First-principles data

the reaction CH3C(CH)CH3* → CH3C(C)CH3* + H* on Al-terminated Al3Ti(110)
functional: harmonic transition-state theory on r²SCAN+rVV10//rev-vdW-DF2
remark: the same calculation in rev-vdW-DF2 missed its lab check on barriers
log10 of the forward rate constant in s⁻¹ (200 °C): 8.5
log10 of the forward rate constant in s⁻¹ (300 °C): 9.3
log10 of the forward rate constant in s⁻¹ (400 °C): 9.9
log10 of the backward rate constant in s⁻¹ (300 °C, per site at unit coverages): 10.9

C2H5* dissociation into CH3* and CH2* on Ru(10-15)
functional: harmonic transition-state theory on optB88-vdW//rev-vdW-DF2
remark: the same calculation in rev-vdW-DF2 missed its lab check on barriers
log10 of the forward rate constant in s⁻¹ (200 °C): 3.8
log10 of the forward rate constant in s⁻¹ (300 °C): 5.6
log10 of the forward rate constant in s⁻¹ (400 °C): 6.8
log10 of the backward rate constant in s⁻¹ (300 °C, per site at unit coverages): 2.4

dissociation of adsorbed SiH3I into adsorbed SiH2I and an adsorbed H atom on Ni-terminated δ-Ni2Si(100) (axes b < a < c)
functional: harmonic transition-state theory on optB88-vdW//rev-vdW-DF2
remark: the same calculation in rev-vdW-DF2 missed its lab check on barriers; it probably has a faster way to split
log10 of the forward rate constant in s⁻¹ (200 °C): 13.0
log10 of the forward rate constant in s⁻¹ (300 °C): 13.0
log10 of the forward rate constant in s⁻¹ (400 °C): 13.0
log10 of the reaction probability per collision from the gas (300 °C): 0.0

reaction Al(CH3)2(Cp)* → Al(CH3)2* + (Cp)* on Al/Ir-terminated IrAl(110)
functional: harmonic transition-state theory on r²SCAN+rVV10//rev-vdW-DF2
remark: the same calculation in rev-vdW-DF2 missed its lab check on barriers
log10 of the forward rate constant in s⁻¹ (200 °C): 6.2
log10 of the forward rate constant in s⁻¹ (300 °C): 7.5
log10 of the forward rate constant in s⁻¹ (400 °C): 8.4
log10 of the backward rate constant in s⁻¹ (300 °C, per site at unit coverages): 9.3
log10 of the reaction probability per collision from the gas (300 °C): 0.0

MoBr4(ads) → MoBr3(ads) + Br(ads) on Si-terminated tetragonal MoSi2(112)
functional: harmonic transition-state theory on optB88-vdW//rev-vdW-DF2
remark: the same calculation in rev-vdW-DF2 missed its lab check on barriers; it probably has a faster way to split
log10 of the forward rate constant in s⁻¹ (200 °C): 12.2
log10 of the forward rate constant in s⁻¹ (300 °C): 12.2
log10 of the forward rate constant in s⁻¹ (400 °C): 12.3
log10 of the backward rate constant in s⁻¹ (300 °C, per site at unit coverages): -4.4
log10 of the reaction probability per collision from the gas (300 °C): 0.0

HCO(a) → CH(a) + O(a) on the Rh(111) surface with a preadsorbed oxygen density of 7.9 atoms/nm², lateral cell area: 1.01 nm²
functional: harmonic transition-state theory on RPBE//rev-vdW-DF2
remark: the layer rearranges into a higher form than its reference, and a lower one may exist; the search may have missed a lower arrangement of the layer
log10 of the forward rate constant in s⁻¹ (200 °C): -8.9
log10 of the forward rate constant in s⁻¹ (300 °C): -5.2
log10 of the forward rate constant in s⁻¹ (400 °C): -2.5
log10 of the backward rate constant in s⁻¹ (300 °C, per site at unit coverages): 2.8

dissociation of adsorbed CH3OH into adsorbed CH2OH and H on Mo(110) with 2.3 preadsorbed Cp ligands per nm², lateral cell area: 1.75 nm²
functional: harmonic transition-state theory on optB88-vdW//rev-vdW-DF2
remark: the same calculation in rev-vdW-DF2 missed its lab check on clean surfaces' barriers
log10 of the forward rate constant in s⁻¹ (200 °C): 5.1
log10 of the forward rate constant in s⁻¹ (300 °C): 6.4
log10 of the forward rate constant in s⁻¹ (400 °C): 7.3
log10 of the backward rate constant in s⁻¹ (300 °C, per site at unit coverages): 2.0

the reaction CH2CHCH* + O* → CH2CHC* + OH* on Ir(211)
functional: harmonic transition-state theory on optB88-vdW//rev-vdW-DF2
remark: the same calculation in rev-vdW-DF2 missed its lab check on barriers; a much lower path may exist
log10 of the forward rate constant in s⁻¹ (200 °C, per site at unit coverages): -7.4
log10 of the forward rate constant in s⁻¹ (300 °C, per site at unit coverages): -3.9
log10 of the forward rate constant in s⁻¹ (400 °C, per site at unit coverages): -1.4
log10 of the backward rate constant in s⁻¹ (300 °C, per site at unit coverages): -3.2